With DFT-LDA, we obtain for a sheet of Ga2SeTe2 (on the lattice of Sc2SeTe2) a N(E) within ~0.2 eV of E_F of 0.442 states/eV per atom.

With DFT (PBE), we obtain for CdB2ZrO6 [R-3] an electron effective mass of 0.66 m₀.

Calculations on NbSe2Br2 [C2/m] with PBE+D3(BJ) (remark: doubtful) yield a total (electronic + ionic) dielectric constant of 8.4.

With TASK, we obtain for BaGeO3 [Amm2] (on the lattice of BaSiO3) a computed E_gap of 3.57 eV.